- gas-phase ion-pair formation e⁻ + Fe(OH)(Me-amd) → Fe(OH)⁺ + Me-amd⁻ + e⁻, Me-amd: N,N'-dimethylacetamidinato: ωB97M-V//ωB97X-D3(BJ) (remark: not checked against measurements) thermochemical threshold energy at 0 K 9.93 eV
- the gas-phase dissociative ionization e⁻ + Mo(O)Me → MoO⁺ + CH3 + 2 e⁻: r2SCAN-D4//ωB97X-D3(BJ) (remark: not checked against measurements; a ground state's spin is unsure) thermochemical threshold energy at 0 K 10.37 eV
- the gas-phase dissociative electron attachment e⁻ + PCl3 → PCl2⁻ + Cl: ωB97M-V//ωB97X-D3(BJ) (remark: not checked against measurements) thermochemical threshold energy at 0 K 1.70 eV
- gas-phase dissociative ionization e⁻ + MgCl(NHtBu) → MgCl⁺ + NHtBu + 2 e⁻: B2GP-PLYP-D3(BJ)//ωB97X-D3(BJ) (remark: not checked against measurements) thermochemical threshold energy at 0 K 11.03 eV
- gas-phase dissociative ionization e⁻ + SnCl2(NCMe) → SnCl(NCMe)⁺ + Cl + 2 e⁻, NCMe: acetonitrile: ωB97M-V//ωB97X-D3(BJ) (remark: not checked against measurements) thermochemical threshold energy at 0 K 9.98 eV
- gas-phase dissociative ionization e⁻ + AlH(iPr) → Al(iPr)⁺ + H + 2 e⁻: CCSD(T)//ωB97X-D3(BJ) (remark: not checked against measurements) thermochemical threshold energy at 0 K 9.29 eV
- dissociative (e,2e) reaction of gas-phase PtO(OH) leading to neutral Pt(OH) and the O⁺ ion: ωB97M-V//ωB97X-D3(BJ) (remark: not checked against measurements) thermochemical threshold energy at 0 K 17.90 eV
- gas-phase dissociative electron attachment e⁻ + PMe2(NHMe) → PMe(NHMe) + CH3⁻: ωB97M-V//ωB97X-D3(BJ) (remark: not checked against measurements) thermochemical threshold energy at 0 K 2.91 eV